Computed values

intermetallic ScMg₂ in I4₁/amd | r²SCAN | shortest Sc–Mg bond length 3.17 angstrom | nearest-neighbour Mg–Mg distance 3.18 angstrom
Li8NpO6 in R-3 | r²SCAN+U | shortest Li–O bond length 1.88 angstrom | shortest Np–O bond length 2.25 angstrom
NbW4Mo in C2/m | r²SCAN | nearest-neighbour W–W distance 2.74 angstrom | shortest Nb–Mo bond length 2.75 angstrom | shortest W–Mo bond length 2.75 angstrom
RbKSnSe₂S in P1̄ | r²SCAN+rVV10 | shortest Sn–S bond length 2.35 angstrom | shortest Sn–Se bond length 2.47 angstrom | shortest K–S bond length 3.15 angstrom | shortest Rb–S bond length 3.40 angstrom
strontium yttrium uranium sulfide Sr₂YUS₆ in P2₁/c | r²SCAN+rVV10 | shortest U–S bond length 2.60 angstrom | shortest Y–S bond length 2.70 angstrom | shortest Sr–S bond length 2.97 angstrom
LiBaScS3 in Cmcm | r²SCAN | shortest Li–S bond length 2.33 angstrom | shortest Sc–S bond length 2.59 angstrom | shortest Ba–S bond length 3.15 angstrom
Na2CdPdCl6 in P1 | r²SCAN+rVV10 | shortest Pd–Cl bond length 2.32 angstrom | shortest Cd–Cl bond length 2.44 angstrom | shortest Na–Cl bond length 2.67 angstrom
AuIn5Se8 in F-43m | r²SCAN+rVV10 | shortest Au–Se bond length 2.57 angstrom | shortest In–Se bond length 2.63 angstrom
C₁₆H₁₆N₂O₂ in P1̄ | r²SCAN+rVV10 | shortest H–N bond length 1.02 angstrom | shortest C–H bond length 1.08 angstrom | shortest C–O bond length 1.23 angstrom | nearest-neighbour C–C distance 1.38 angstrom
plutonium oxide Pu₂O₅ in C2/c | r²SCAN+U | shortest Pu–O bond length 1.84 angstrom
barium yttrium copper sulfide Ba₂YCu₅S₆ in C2/m | r²SCAN | shortest Cu–S bond length 2.18 angstrom | shortest Y–S bond length 2.72 angstrom | shortest Ba–S bond length 3.18 angstrom
W3FeB4 in Pmm2 | r²SCAN | nearest-neighbour B–B distance 1.84 angstrom | shortest Fe–B bond length 2.23 angstrom | shortest W–B bond length 2.28 angstrom
intermetallic LaScMg₆ in P4/mmm | r²SCAN | nearest-neighbour Mg–Mg distance 3.09 angstrom | shortest Sc–Mg bond length 3.09 angstrom | shortest La–Mg bond length 3.25 angstrom
CaYb(CN2)I2 in Cm | r²SCAN+rVV10 | shortest C–N bond length 1.23 angstrom | shortest Yb–N bond length 2.41 angstrom | shortest Ca–N bond length 2.44 angstrom | shortest Yb–I bond length 3.14 angstrom | shortest Ca–I bond length 3.15 angstrom
intermetallic MgTi₅In₂ in Amm2 | r²SCAN | nearest-neighbour Ti–Ti distance 2.76 angstrom | shortest Mg–In bond length 2.92 angstrom | shortest Ti–In bond length 2.94 angstrom
potassium sodium hydride K₄NaH₅ in R3̄m | r²SCAN | shortest Na–H bond length 2.60 angstrom | shortest K–H bond length 2.79 angstrom
KOsO4 in I41/a | r²SCAN | shortest Os–O bond length 1.74 angstrom | shortest K–O bond length 2.78 angstrom
K3Ga2(PO4)3 in Pna21 | r²SCAN | shortest P–O bond length 1.49 angstrom | shortest Ga–O bond length 1.81 angstrom | shortest K–O bond length 2.65 angstrom
intermetallic BaPd₄In₆ in P6̄m2 | r²SCAN | shortest Pd–In bond length 2.75 angstrom | shortest Ba–In bond length 3.51 angstrom
CsCl-type MgPd in Pm-3m | r²SCAN | shortest Mg–Pd bond length 2.73 angstrom
Na3NpSn2Te6 in C2/m | r²SCAN+rVV10 | shortest Np–Te bond length 3.05 angstrom | shortest Sn–Te bond length 3.11 angstrom | shortest Na–Te bond length 3.21 angstrom
Ba2Al2Ge3 in C2/m | r²SCAN | nearest-neighbour Ge–Ge distance 2.43 angstrom | shortest Al–Ge bond length 2.58 angstrom | shortest Ba–Ge bond length 3.23 angstrom
intermetallic Ti₂Ni₄GaAl in P3̄m1 | r²SCAN | shortest Ni–Al bond length 2.39 angstrom | shortest Ni–Ga bond length 2.39 angstrom | shortest Ti–Ni bond length 2.55 angstrom
intermetallic NbCo₄Ir in F4̄3m | r²SCAN | nearest-neighbour Co–Co distance 2.35 angstrom | shortest Co–Ir bond length 2.77 angstrom | shortest Nb–Co bond length 2.77 angstrom
sodium indium tin bromide NaInSn₂Br₆ in P1 | r²SCAN+rVV10 | shortest Sn–Br bond length 2.68 angstrom | shortest Na–Br bond length 2.91 angstrom | shortest In–Br bond length 3.23 angstrom
C₁₂H₈Cu₃N₁₄O₆ in P1̄ | r²SCAN+rVV10 | shortest Cu–N bond length 1.98 angstrom
scandium americium tantalum oxide ScAm₂TaO₇ in Imma | r²SCAN | shortest Ta–O bond length 1.98 angstrom | shortest Sc–O bond length 2.11 angstrom | shortest Am–O bond length 2.24 angstrom
Sr₃Co₂O₅Cl₂ in Imm2 | r²SCAN+U | shortest Co–O bond length 1.88 angstrom | shortest Sr–O bond length 2.53 angstrom | shortest Sr–Cl bond length 3.01 angstrom
strontium zirconium iridium oxide Sr₂ZrIrO₆ in Fm3̄m | r²SCAN | shortest Ir–O bond length 1.98 angstrom | shortest Zr–O bond length 2.06 angstrom | shortest Sr–O bond length 2.85 angstrom
barium zinc indium germanide Ba₂Zn₃In₄Ge in P4̄m2 | r²SCAN | shortest Zn–In bond length 2.71 angstrom | shortest In–Ge bond length 2.80 angstrom | shortest Ba–In bond length 3.59 angstrom
D019 MoCo3 in P63/mmc | r²SCAN | nearest-neighbour Co–Co distance 2.48 angstrom | shortest Mo–Co bond length 2.54 angstrom
KGdSiTe₄ in P2₁ | r²SCAN+rVV10 | shortest Si–Te bond length 2.48 angstrom | shortest Gd–Te bond length 3.14 angstrom | shortest K–Te bond length 3.54 angstrom